According to CHGNet 0.3.0 (machine-learned potential), SrMo6PS7 (P1) (close pair) (remark: doubtful: the cells may differ in a second way, such as a distortion that only some of them made, so their differences needn't come from the stated change) has a pair interaction energy E_int (negative values indicate attraction) of -0.302 eV.
According to SG4, VTa₈N₉ (Cc) (dopant pair: middle) (remark: doubtful: it includes the strain energy of another functional's geometry) has a pair interaction energy E_int (negative values indicate attraction) of -0.061 eV.
According to LDA, Sc₆Te₅BrS₆ (C2/m) (short dopant–dopant distance) (remark: doubtful: it includes the strain energy of another functional's geometry) has a pair interaction energy E_int (negative values indicate attraction) of -0.950 eV.
At the r2SCAN level, CdZn₅Mg₂Se₈ (P1) (short dopant–dopant distance) shows a pair interaction energy E_int (negative values indicate attraction) of -0.059 eV.
According to HSE06, PbIn₉Ag₂ (P1) (dopant pair: middle) (remark: doubtful: it includes the strain energy of another functional's geometry) has a pair interaction energy E_int (negative values indicate attraction) of -0.105 eV.
At the r2SCAN level, Na₂H₆N₄C₄O₅F (Cm) (dopant pair: middle) (remark: doubtful: it includes the strain energy of another functional's geometry) shows a pair interaction energy E_int (negative values indicate attraction) of -0.588 eV.
At the PET-OMat-S (machine-learned potential) level, Cu₂Pd₄AlMg₉ (P1) (distant dopant pair) shows a pair interaction energy E_int (negative values indicate attraction) of 0.069 eV.
At the r2SCAN level, AlGa₆CN₆ (C222₁) (distant dopant pair) (remark: doubtful) shows a pair interaction energy E_int (negative values indicate attraction) of -0.044 eV.
At the PBEsol level, Nb7ReRh8 (C2/m) (far pair) (remark: doubtful) shows a pair interaction energy E_int (negative values indicate attraction) of 0.181 eV.
At the r2SCAN level, LaTi7Ni4 (I-4m2) (middle pair) (remark: doubtful) shows a pair interaction energy E_int (negative values indicate attraction) of -0.284 eV.
According to r2SCAN-L, Pb₂Ga₁₉N₉P₁₂ (P1) (short dopant–dopant distance) (remark: doubtful: it includes the strain energy of another functional's geometry) has a pair interaction energy E_int (negative values indicate attraction) of -2.957 eV.
At the MS0 level, PbIn₉Zr₄Mg₂ (P1) (distant dopant pair) (remark: doubtful: it includes the strain energy of another functional's geometry) shows a pair interaction energy E_int (negative values indicate attraction) of -0.073 eV.
According to PBEsol, Fe₄Bi₂SO₈ (Pm) (dopant pair: middle) (remark: not the ground state; doubtful) has a pair interaction energy E_int (negative values indicate attraction) of -2.094 eV.
At the PET-OMat-S+D3(BJ) (machine-learned potential) level, Ga₄In₄SiP₅Sb₂ (Cm) (short dopant–dopant distance) shows a pair interaction energy E_int (negative values indicate attraction) of -0.324 eV.
At the CHGNet 0.3.0 (machine-learned potential) level, Pt₄AlMg₇ (Imma) (distant dopant pair) (remark: doubtful: the cell, or its vacuum, may be too small for this result) shows a pair interaction energy E_int (negative values indicate attraction) of 0.101 eV.
According to HSE06, Hg2B23P10As10Sb5 (C2) (far pair) (remark: doubtful: it includes the strain energy of another functional's geometry) has a pair interaction energy E_int (negative values indicate attraction) of -0.753 eV.
According to r2SCAN+D3(BJ), Sn₂Sr₄PO₇ (Cm) (dopant pair: middle) has a pair interaction energy E_int (negative values indicate attraction) of -4.191 eV.
According to PET-MAD-S 1.6 (machine-learned potential), AlGe₁₃C₂ (P1) (distant dopant pair) has a pair interaction energy E_int (negative values indicate attraction) of 0.104 eV.
According to r2SCAN+rVV10, Sr3Hf3HO8 (I4/mcm) (middle pair) (remark: doubtful: the cell's symmetry or starting geometry may have kept it from a lower structure) has a pair interaction energy E_int (negative values indicate attraction) of -0.512 eV.
At the PET-OMAD-S (machine-learned potential) level, Mg5InY8Ga2 (Cmmm) (close pair) shows a pair interaction energy E_int (negative values indicate attraction) of 0.121 eV.
At the HSE06 level, Sc₉SbGe₆ (P1) (dopant pair: middle) (remark: doubtful: it includes the strain energy of another functional's geometry) shows a pair interaction energy E_int (negative values indicate attraction) of -0.801 eV.
At the PBEsol level, Pd₈CdTe₆ (Cm) (short dopant–dopant distance) (remark: doubtful: the reference from which the result counts may be unsound) shows a pair interaction energy E_int (negative values indicate attraction) of 0.181 eV.
At the HSE06 level, Nb₂HgTl₅S₈ (C2) (short dopant–dopant distance) (remark: doubtful: it includes the strain energy of another functional's geometry) shows a pair interaction energy E_int (negative values indicate attraction) of -0.898 eV.
At the HSE06 level, MgAl11N8As4 (P3m1) (middle pair) (remark: doubtful: it includes the strain energy of another functional's geometry) shows a pair interaction energy E_int (negative values indicate attraction) of 0.843 eV.